r²SCAN+rVV10 gives AgIn2PSe2 (space group No. 119) a calculated direct band gap of 0.33 eV.
DFT-PBEsol gives ε-Au3In a D_calc of 16.37 g/cm3, a decomposition energy (negative if stable) of 0 meV per atom and a DOS at EF of 0.33 per eV per atom.
DFT (r2SCAN) predicts that Ag2GaAlO4 (space group P-3m1) has a ΔEf of -1.8 eV/atom.
the Bethe-Salpeter equation (on r²SCAN's bands) predicts that rock-salt BaPo has a lowest singlet exciton binding energy from the Bethe–Salpeter equation of 0.153 eV, a first bright exciton's oscillator strength in its most strongly absorbed polarisation of 1.6 per nm³, a total oscillator strength per unit volume of the lowest-energy bright exciton of 1.59 per nm³, a splitting between the lowest singlet and the first non-dark singlet of 8 meV and a splitting between the lowest singlet and the lowest bright exciton of 8 meV.
DFT (r2SCAN) gives HfZr3C4 (space group R-3m) a shear modulus of 177 GPa and an E of 424 GPa.
DFT-PBEsol predicts that Co21Ge2B6 (space group No. 225) has an average volume per atom of 9 Å3/atom.
DFT (r2SCAN) predicts that Ti3In2N (space group No. 213) has a D_calc of 6.97 g/cm3, a decomposition energy (negative if stable) of 201 meV per atom, a cohesive energy (E_coh) of 4.63 eV/atom and a DOS at EF of 0.57 per eV per atom.
DFT (r2SCAN) gives Pd7ZnP2 (space group No. 139) an electrical resistivity due to phonon scattering at 300 K in the direction of highest conductivity (r²SCAN plus any spin-orbit coupling correction) of 14.76 uOhm cm.
optB86b-vdW predicts that α-ZrPt has a calculated Eg of 0.0 eV. As measured, it has a band gap of 0 eV (a metal, no gap).
r²SCAN+U, with HSE06's ε∞ predicts that Sr2FeAl3O8 (space group No. 4) has a maximum thickness-extensional electromechanical coupling k_t² of 9.5 %, a largest g33 over all crystal orientations of 115.9 mV m/N, a maximum energy harvesting figure of merit e31,f²/ε of 2.4 GPa and a maximum thickness-shear electromechanical coupling coefficient k² of 4.7 %.
r²SCAN+U predicts that Fe2GeO5 (space group No. 2) has a D_calc of 4.95 g/cm3 and a decomposition energy (negative if stable) of 28 meV per atom.
phonons at Γ and the response to a field (r²SCAN) gives SrIn2As2 (space group No. 10) a static dielectric constant used in AMSET of 18.8 and an effective polar optical phonon energy of 22 meV.
DFT (r2SCAN) gives Ac2O3 (space group No. 164) a D_calc of 9.09 g/cm3, a decomposition energy (negative if stable) of -464 meV per atom and a cohesive energy (E_coh) of 6.71 eV/atom. In the lab, Ac2O3 (P-3m1) shows a density of 9.19 g/cm³ (printed as specific gravity).
DFT (r2SCAN) predicts that Ca3GdTe4 (101) (space group No. 47) has a surface energy γ of 0.5 J m-2.
DFT (r2SCAN) predicts that BaZrN2 (space group No. 129) has a net spin moment of 0.0 μ_B/atom.
DFT (r2SCAN) gives Mg2GeSiN4 (space group No. 82) a net spin moment of 0.0 μ_B/atom.